Computed values

compound & system & method & remark & result \\
\hline
one Ni atom on free-standing graphene with a divacancy whose 4 rim atoms each carry one H & where it lands, in a periodic sheet of 74 atoms & r2SCAN+rVV10 & - & work function on the side with the atom 3.94 eV \\
pseudomorphic Ir film on Pd(110) & 1 monolayer & r2SCAN+rVV10 & the slab's magnetism may be an artefact & electron work function 5.02 eV; d$_{min}$ between first-ML atoms and substrate Pd 2.61 Å; Bader charge q per atom, first atomic layer -0.03 e; top-layer spin magnetic moment per atom (Hirshfeld, absolute value) 1.44 μ_B; top-layer d-band centroid relative to the Fermi energy -1.90 eV \\